DFT-r2SCAN predicts that ZnIn2Sn (P4/mmm) has an E_f of 0.13 eV atom⁻¹.

DFT-r2SCAN predicts that Ga2 La1 Pt1 Zn1 (Imm2) has an E_f of -0.82 eV atom⁻¹.

DFT-r2SCAN predicts that Cu1 Hf2 Pd3 (P4mm) has an E_f of -0.70 eV atom⁻¹.

DFT-r2SCAN gives Nb2VAu2 (I4/mmm) an E_f of -0.14 eV atom⁻¹.

DFT-r2SCAN predicts that Ga1 La2 Pt3 (Fmmm) has an E_f of -1.13 eV atom⁻¹.

DFT-r2SCAN gives Mg1 O6 Po1 Ra2 (Fm-3m) an E_f of -2.20 eV atom⁻¹.

DFT-r2SCAN predicts that Cu6 Fe1 Ge1 S8 (F-43m) has an E_f of -0.42 eV atom⁻¹.

r2SCAN+U predicts that Cl6 K1 Np1 Sr1 (P-31c) has an E_f of -2.49 eV atom⁻¹.